First-principles data

PBEsol predicts that χ-Fe₅C₂ has a smallest interatomic separation of 1.922 Å.
r2SCAN gives Y2Cr2CSi2 (space group C2/m) a smallest interatomic separation of 1.903 Å.